DFT results

r2SCAN+rVV10 gives BaMgO2 (P4/nmm) a ΔHf of -2.90 eV per atom.